Calculated properties

compound & system & functional & remark & ΔE$_{des}$ for both gaseous products [eV] \\
\hline
surface-hydroxylated α-Al$_{2}$O$_{3}$(0001) with 15.3 OH_br per nm² & etch step *Al + *OH + HF(g) + HF(g) → *Al-F + HF(g) + H2O(g) (HF turning OH into H2O, with a second HF as the proton's relay), in-plane supercell area: 1.37 nm2 & RPBE//r²SCAN+rVV10 & not checked against measurements; a better way to the gas may need less; a surface atom is also pulled from its site & 0.91 \\
hydroxylated m-HfO$_{2}$(001) (7.6 bridging OH nm⁻²) & etch step *Hf + *OH + HF(g) + NH3(g) → *Hf-F + H2O(g) + NH3(g) (HF turning OH into H2O, with NH3 as the proton's relay), in-plane supercell area: 1.06 nm2 & r²SCAN+rVV10 & not checked against measurements; a better way to the gas may need less; the product is barely a minimum & 2.16 \\